First-principles data

Mg2SiO4 (P-3m1), N substituting for O (site 2 of 2), 6.25% N
functional: PBE+D3(BJ)
net spin moment of the cell: 1 μB
largest spin moment on one atom: 0.849 μB

alpha-chromium(III) oxide, neutral F(i) center, 40 atoms per supercell
functional: vdW-DF2
net spin moment of the cell: 1 μB
largest spin moment on one atom: 2.510 μB

MoWS4 (P-6m2), Sb(Mo) center, doped with 25% antimony and biaxially strained by +2.25% in the (0001) plane
functional: hybrid DFT (HSE06)
remark: doubtful
net spin moment of the cell: 0.500 μB
largest spin moment on one atom: 0.119 μB

TiO2 (Fd-3m), neutral Ti vacancy, 24-atom cell
functional: DFT-LDA
net spin moment of the cell: 4 μB
largest spin moment on one atom: 0.487 μB

Ga4Te3S (P1), Fe(Ga) center (site 4 of 4), 1 of 16 replaced
functional: hybrid DFT (HSE06)
net spin moment of the cell: 5 μB
largest spin moment on one atom: 3.645 μB

rhombohedral LaAlO3, neutral V(Al) center, 40 atoms per supercell
functional: DFT (PBEsol)
remark: doubtful
net spin moment of the cell: 3 μB

Li6SbAs (R-3m), neutral V(As) center, 32 atoms per supercell
functional: DFT (r2SCAN)
remark: doubtful
net spin moment of the cell: 1 μB

germanium nitride (I-43d), neutral V(N) center, 28 atoms per supercell
functional: PBEsol+D3
net spin moment of the cell: 0.925 μB
largest spin moment on one atom: 0.148 μB

NbTaLi2O6 (R3), neutral Nb(Li) center (site 1 of 2), 40 atoms per supercell
functional: DFT (PBE)
remark: doubtful: the moment doesn't fit the electron count, so bands are partly filled on this k-mesh
net spin moment of the cell: 1.851 μB
largest spin moment on one atom: 0.608 μB

Mg3FeF8 (Cmmm), neutral F vacancy (site 1 of 3), 24-atom cell
functional: PW91
net spin moment of the cell: 7 μB
largest spin moment on one atom: 3.530 μB

GeSiN2O (Cm), P(O) center (next to 2 Si), 1 of 6 replaced
functional: PBE+D3(BJ)
net spin moment of the cell: 1 μB
largest spin moment on one atom: 0.286 μB

rock-salt aluminum nitride, Sn(Al) center, 1 of 16 replaced
functional: SCAN
remark: doubtful: the moment doesn't fit the electron count, so bands are partly filled on this k-mesh
net spin moment of the cell: 0.594 μB
largest spin moment on one atom: 0.247 μB

Mn2SSe (R-3m), neutral S interstitial, 28-atom cell
functional: DFT (PBEsol)
net spin moment of the cell: 0.000 μB
largest spin moment on one atom: 3.825 μB

HfZrSi2O8 (I-4m2), Al substituting for Si (site 1 of 2), 1 in 6
functional: DFT (PBE)
remark: doubtful: the moment doesn't fit the electron count, so bands are partly filled on this k-mesh
net spin moment of the cell: 0.759 μB
largest spin moment on one atom: 0.077 μB

MgCdSn2O6 (R3), Ga substituting for Sn (site 1 of 2), 1 in 8
functional: DFT (PBE)
net spin moment of the cell: 1 μB
largest spin moment on one atom: 0.120 μB

Al2Ga3In3N8 (P3m1), neutral V(Ga) center (site 3 of 3), 48 atoms per supercell
functional: DFT (PBEsol)
remark: doubtful: the moment doesn't fit the electron count, so bands are partly filled on this k-mesh
net spin moment of the cell: 2.755 μB
largest spin moment on one atom: 0.492 μB